Computed values

When an O atom (bonded to 1 In and 3 Zn; 3.07 Å from the defect) at an O vacancy holding two H (charge +2; as one H on metal and a hydroxyl; the missing O was bonded to 2 In and 1 Ga; nearest metals Ga at 1.8 Å, In at 2.4 Å, Zn at 2.9 Å, In at 3.0 Å and In at 3.7 Å) in non-crystalline InGaZnO4 formed by cooling at 270 kelvin per picosecond is calculated with r²SCAN (remark: such values missed their lab check; a learned potential made the glass), the ¹⁷O quadrupole coupling C_Q (eQV_zz/h) is 3.01 MHz and the asymmetry parameter of the nuclear quadrupole interaction is 0.48.

We ran HSE06 on r2SCAN geometries on an O atom (bonded to 3 In and 1 Zn; 3.42 Å from the defect) at interstitial H (charge -1; as a hydroxyl; nearest metals Zn at 2.4 Å, Zn at 2.5 Å, In at 2.5 Å, In at 2.6 Å and In at 2.7 Å) in amorphous InZnO_x (In/Zn = 1/1) (remark: such values missed their lab check; a learned potential made the glass; it may ionize in a larger cell; metals trap two of the electrons, and in HSE06 such forms are almost never as stable as charge +1; includes a lasting rearrangement of the glass) and found that its ¹⁷O quadrupole coupling C_Q (eQV_zz/h) is 3.62 MHz.

When an O atom (bonded to 2 In and 1 Ga; 3.94 Å from the defect) at interstitial H (charge +1; as a hydroxyl; nearest metals Zn at 2.3 Å, In at 2.5 Å, Zn at 2.6 Å, In at 2.6 Å and In at 2.8 Å) in amorphous In-Ga-Zn oxide (In:Ga:Zn = 2:2:1) is calculated with HSE06 on r2SCAN geometries (remark: such values missed their lab check; a learned potential made the glass), the ¹⁷O quadrupole coupling C_Q (eQV_zz/h) is 5.08 MHz.

When an O atom (bonded to 1 In, 1 Ga and 1 Zn at 1.85 to 2.14 Å) in In-Ga-Zn oxide (amorphous, 4:2:3 metal atomic ratio) (non-defective cell, melt-quench realization 3) is calculated with r²SCAN (remark: such values missed their lab check; a learned potential made the glass), the ¹⁷O quadrupole coupling C_Q (eQV_zz/h) is 4.53 MHz and the asymmetry parameter of the nuclear quadrupole interaction is 0.20.

When an O atom (bonded to 4 In; 3.67 Å from the defect) at an O vacancy (charge 0; the missing O was bonded to 3 In; nearest metals In at 1.7 Å, In at 2.0 Å, In at 2.1 Å, In at 3.7 Å and In at 3.7 Å) in amorphous InGaO_x (In/Ga = 3/1) is calculated with r²SCAN (remark: such values missed their lab check; a learned potential made the glass; the structure isn't a minimum in HSE06; it may ionize in a larger cell), the ¹⁷O quadrupole coupling C_Q (eQV_zz/h) is -2.24 MHz and the asymmetry parameter of the nuclear quadrupole interaction is 0.55.

When an O atom (bonded to 4 In at 2.09 to 2.18 Å) in amorphous In2O3 (non-defective cell, melt-quench realization 4) is calculated with r²SCAN (remark: such values missed their lab check; a learned potential made the glass), the ¹⁷O quadrupole coupling C_Q (eQV_zz/h) is -2.16 MHz and the asymmetry parameter of the nuclear quadrupole interaction is 0.61.

We ran HSE06 on r2SCAN geometries on an O atom (bonded to 1 Ga and 2 Zn; 2.89 Å from the defect) at an O vacancy (charge +2; the missing O was bonded to 1 Ga and 2 Zn; nearest metals Zn at 2.5 Å, Zn at 2.5 Å, Ga at 2.9 Å, Ga at 3.1 Å and Ga at 3.4 Å) in amorphous GaZnO_x (Ga/Zn = 1/2) (remark: such values missed their lab check; a learned potential made the glass; includes a lasting rearrangement of the glass; the sign means little, as η is near 1) and found that its ¹⁷O quadrupole coupling C_Q (eQV_zz/h) is -3.28 MHz.

When an O atom (bonded to 3 In and 1 Zn at 1.92 to 2.25 Å) in In-Ga-Zn oxide (amorphous, 3:1:2 metal atomic ratio) (non-defective cell, melt-quench realization 6) is calculated with LAK on r2SCAN geometries (remark: such values missed their lab check; a learned potential made the glass), the ¹⁷O quadrupole coupling C_Q (eQV_zz/h) is -1.90 MHz.

When an O atom (bonded to 1 In, 1 Ga and 2 Zn; 3.42 Å from the defect) at interstitial H (charge -1; as a hydroxyl; nearest metals Zn at 2.4 Å, In at 2.7 Å, In at 2.8 Å, Ga at 2.8 Å and Ga at 3.0 Å) in In-Ga-Zn oxide (amorphous, 1:3:2 metal atomic ratio) is calculated with r²SCAN (remark: such values missed their lab check; a learned potential made the glass; it may ionize in a larger cell; metals trap two of the electrons, and in HSE06 such forms are almost never as stable as charge +1), the ¹⁷O quadrupole coupling C_Q (eQV_zz/h) is 1.17 MHz and the asymmetry parameter of the nuclear quadrupole interaction is 0.76.

We ran HSE06 on r2SCAN geometries on an O atom (bonded to 3 In and 1 Ga at 1.88 to 2.58 Å) in In-Ga-Zn oxide (amorphous, 4:1:1 metal atomic ratio) (non-defective cell, melt-quench realization 3) (remark: such values missed their lab check; a learned potential made the glass) and found that its ¹⁷O quadrupole coupling C_Q (eQV_zz/h) is -3.71 MHz.

We ran HSE06 on r2SCAN geometries on an O atom (bonded to 1 Ga and 3 Zn; 3.99 Å from the defect) at an O vacancy (charge 0; the missing O was bonded to 1 In and 2 Ga; nearest metals Ga at 1.4 Å, In at 1.7 Å, Ga at 2.9 Å, Zn at 3.3 Å and Ga at 3.4 Å) in In-Ga-Zn oxide (amorphous, 1:2:1 metal atomic ratio) (remark: such values missed their lab check; a learned potential made the glass) and found that its ¹⁷O quadrupole coupling C_Q (eQV_zz/h) is -3.78 MHz.

We ran LAK on r2SCAN geometries on an O atom (bonded to 2 In, 1 Ga and 1 Zn; 3.90 Å from the defect) at interstitial H (charge +1; as a hydroxyl; nearest metals Ga at 2.4 Å, Ga at 2.6 Å, In at 2.8 Å, Zn at 3.1 Å and In at 3.3 Å) in amorphous In-Ga-Zn oxide (In:Ga:Zn = 1:1:2) (remark: such values missed their lab check; a learned potential made the glass) and found that its ¹⁷O quadrupole coupling C_Q (eQV_zz/h) is -3.58 MHz.

We ran r²SCAN on an O atom (bonded to 2 In and 1 Ga; 3.61 Å from the defect) at an O vacancy holding one H (charge -1; as H on metal; the missing O was bonded to 3 In; nearest metals In at 2.1 Å, In at 2.2 Å, In at 2.4 Å, Ga at 2.9 Å and In at 3.5 Å) in In-Ga-Zn oxide (amorphous, 10:1:1 metal atomic ratio) (remark: such values missed their lab check; a learned potential made the glass; it may ionize in a larger cell; metals trap two of the electrons, and in HSE06 such forms are almost never as stable as charge +1; includes a lasting rearrangement of the glass) and found that its ¹⁷O quadrupole coupling C_Q (eQV_zz/h) is 3.82 MHz and its asymmetry parameter of the nuclear quadrupole interaction is 0.34.

When an O atom (neighbours Ga at 1.90 Å (which has 4 O), Ga at 1.94 Å (3 O), Zn at 1.97 Å (4 O), Zn at 2.12 Å (4 O); 2.9 Å from the defect) at interstitial H (charge -1; as H on metal; nearest metals Ga at 1.6 Å, Ga at 1.9 Å, Ga at 2.6 Å, Zn at 2.7 Å and Zn at 3.2 Å) in amorphous GaZnO_x (Ga/Zn = 2/1) is calculated with r²SCAN (remark: such values missed their lab check; a learned potential made the glass; usually not the lowest form at this charge; the sign means little, as η is near 1), the ¹⁷O quadrupole coupling C_Q (eQV_zz/h) is 3.01 MHz and the asymmetry parameter of the nuclear quadrupole interaction is 0.95.

When an O atom (bonded to 4 In at 2.07 to 2.42 Å) in In-Ga-Zn oxide (amorphous, 5:1:6 metal atomic ratio) (non-defective cell, melt-quench realization 3) is calculated with r²SCAN (remark: such values missed their lab check; a learned potential made the glass), the ¹⁷O quadrupole coupling C_Q (eQV_zz/h) is 2.24 MHz and the asymmetry parameter of the nuclear quadrupole interaction is 0.23.

We ran HSE06 on r2SCAN geometries on an O atom (bonded to 3 Ga; 3.97 Å from the defect) at interstitial H (charge -1; as H on metal; nearest metals Ga at 1.6 Å, Ga at 2.1 Å, Ga at 3.0 Å, Ga at 3.1 Å and Zn at 3.3 Å) in amorphous GaZnO_x (Ga/Zn = 5/1) (remark: such values missed their lab check; a learned potential made the glass; usually not the lowest form at this charge; includes a lasting rearrangement of the glass) and found that its ¹⁷O quadrupole coupling C_Q (eQV_zz/h) is 3.31 MHz.

We ran LAK on r2SCAN geometries on an O atom (bonded to 1 In and 2 Ga; to 1 In, 2 Ga and 1 Zn without the defect; 3.82 Å from the defect) at an O vacancy (charge +2; the missing O was bonded to 1 In and 2 Ga; nearest metals In at 2.2 Å, Ga at 2.2 Å, Ga at 2.3 Å, In at 3.4 Å and Zn at 3.4 Å) in amorphous In-Ga-Zn oxide (In:Ga:Zn = 2:3:1) (remark: such values missed their lab check; a learned potential made the glass) and found that its ¹⁷O quadrupole coupling C_Q (eQV_zz/h) is 2.93 MHz.

We ran HSE06 on r2SCAN geometries on an O atom (bonded to 2 Ga and 2 Zn; 2.90 Å from the defect) at an O vacancy holding one H (charge +1; as H on metal; the missing O was bonded to 3 In and 1 Ga; nearest metals Ga at 1.8 Å, In at 2.4 Å, In at 2.5 Å, In at 2.5 Å and Ga at 3.6 Å) in In-Ga-Zn oxide (amorphous, 2:1:2 metal atomic ratio) (remark: such values missed their lab check; a learned potential made the glass) and found that its ¹⁷O quadrupole coupling C_Q (eQV_zz/h) is 2.63 MHz.

When an O atom (neighbours Ga at 1.90 Å (which has 4 O), Zn at 1.96 Å (4 O), Zn at 2.04 Å (4 O), Zn at 2.05 Å (4 O); 2.46 Å from the defect) at interstitial H (charge -1; as H on metal; nearest metals Ga at 1.6 Å, Zn at 2.0 Å, Zn at 2.8 Å, Zn at 2.9 Å and Zn at 3.1 Å) in amorphous Ga-Zn oxide (Ga:Zn = 1:5) is calculated with r²SCAN (remark: such values missed their lab check; a learned potential made the glass; usually not the lowest form at this charge; includes a lasting rearrangement of the glass; the sign means little, as η is near 1), the ¹⁷O quadrupole coupling C_Q (eQV_zz/h) is 2.04 MHz and the asymmetry parameter of the nuclear quadrupole interaction is 0.86.

We ran r²SCAN on an O atom (bonded to 1 In and 3 Ga; to 1 In and 2 Ga without the defect; 2.53 Å from the defect) at an O vacancy holding one H (charge -1; as H on metal; the missing O was bonded to 3 Ga; nearest metals Ga at 2.1 Å, Ga at 2.2 Å, Ga at 2.3 Å, Ga at 3.1 Å and Ga at 3.7 Å) in amorphous InGaO_x (In/Ga = 1/5) (remark: such values missed their lab check; a learned potential made the glass; metals trap two of the electrons, and in HSE06 such forms are almost never as stable as charge +1; includes a lasting rearrangement of the glass) and found that its ¹⁷O quadrupole coupling C_Q (eQV_zz/h) is 4.08 MHz and its asymmetry parameter of the nuclear quadrupole interaction is 0.73.

When an O atom (bonded to 2 Ga and 1 Zn; to 2 Ga and 2 Zn without the defect; 3.58 Å from the defect) at interstitial H (charge -1; as a hydroxyl; nearest metals Ga at 2.4 Å, Zn at 2.4 Å, Zn at 2.7 Å, Zn at 3.1 Å and Zn at 3.2 Å) in amorphous Ga-Zn oxide (Ga:Zn = 1:1) is calculated with r²SCAN (remark: such values missed their lab check; a learned potential made the glass; metals trap two of the electrons, and in HSE06 such forms are almost never as stable as charge +1; includes a lasting rearrangement of the glass), the ¹⁷O quadrupole coupling C_Q (eQV_zz/h) is 4.24 MHz and the asymmetry parameter of the nuclear quadrupole interaction is 0.46.

When an O atom (bonded to 2 In and 1 Ga; 3.85 Å from the defect) at an O vacancy holding one H (charge -1; as H on metal; the missing O was bonded to 1 In, 1 Ga and 1 Zn; nearest metals In at 2.2 Å, In at 2.6 Å, Ga at 3.3 Å, Zn at 3.6 Å and Ga at 3.8 Å) in In-Ga-Zn oxide (amorphous, 2:1:1 metal atomic ratio) is calculated with LAK on r2SCAN geometries (remark: such values missed their lab check; a learned potential made the glass; it may ionize in a larger cell; metals trap two of the electrons, and in HSE06 such forms are almost never as stable as charge +1; includes a lasting rearrangement of the glass), the ¹⁷O quadrupole coupling C_Q (eQV_zz/h) is 4.54 MHz.

When an O atom (bonded to 2 In and 2 Ga at 1.91 to 2.19 Å) in amorphous In-Ga oxide (In:Ga = 2:1) (defect-free, quenched sample 1) is calculated with r²SCAN (remark: such values missed their lab check; a learned potential made the glass), the ¹⁷O quadrupole coupling C_Q (eQV_zz/h) is 3.30 MHz and the asymmetry parameter of the nuclear quadrupole interaction is 0.73.

We ran r²SCAN on an O atom (bonded to 4 In; 3.15 Å from the defect) at interstitial H (charge +1; as a hydroxyl; nearest metals Zn at 2.4 Å, Zn at 2.6 Å, Zn at 2.6 Å, In at 2.7 Å and In at 2.8 Å) in amorphous In-Zn oxide (In:Zn = 1:2) (remark: such values missed their lab check; a learned potential made the glass) and found that its ¹⁷O quadrupole coupling C_Q (eQV_zz/h) is 4.73 MHz and its asymmetry parameter of the nuclear quadrupole interaction is 0.41.